Calculated properties

Ta2NiSi2 (C2/m)
functional: r2SCAN meta-GGA
density: 11.34 g/cm³
energy above competing phases: 33 meV/atom
cohesive energy: 6.61 eV/atom
states at Fermi level: 0.13 per eV per atom

Ti3AlB4 (P-6m2)
functional: r²SCAN+rVV10
density: 4.17 g/cm³
energy above competing phases: 14 meV/atom
cohesive energy: 6.41 eV/atom
states at Fermi level: 0.28 per eV per atom